A neutral Ge vacancy in hexagonal Y$_{2}$Co$_{3}$Ge (No. 194) (36-atom cell) was studied in r²SCAN, where its electronic DOS in a window of about ±0.4 eV centered on the Fermi energy equals 0.711 states/eV per atom, its degree of spin polarisation around E$_{F}$ equals -35.26 %, its total spin moment m$_{s}$ of the cell equals 20.2 μB and its maximum site-projected spin moment equals 1.532 μB.
RbGaPH (P3m1) was studied in MS1, where its calculated energy gap equals 2.2 eV.